{"compound": "rhombohedral NaScO2 (0001)/tetragonal CuAlSe2 (101) junction", "method": "r2SCAN+rVV10 with HSE06 band edges", "valence offset (film less substrate) [eV]": 1.15, "conduction offset (film less substrate) [eV]": 4.63}
{"compound": "cubic HfO2 (111)/hexagonal K3P (0001) junction", "method": "r2SCAN+rVV10 with HSE06 band edges", "valence offset (film less substrate) [eV]": -4.66, "conduction offset (film less substrate) [eV]": -0.105}